DFT results

DD-RSH-CAM predicts that Y_Si in GeSi3 (P-4m2, No. 115) (at the 2g position of the ordered alloy, a site surrounded by 2 Si and 2 Ge atoms at 2.38 Å on average) has a minimum Y–Ge interatomic distance in charge state +1 of 2.70 Å, a magnitude of the Y displacement from its lattice site for defect charge +1 of 0.97 Å, a minimum Y–Si interatomic distance in charge state 0 of 2.64 Å, a magnitude of the Y displacement from its lattice site for defect charge 0 of 1.42 Å, a minimum Y–Si interatomic distance in charge state -1 of 2.78 Å and a magnitude of the Y displacement from its lattice site for defect charge -1 of 0.97 Å.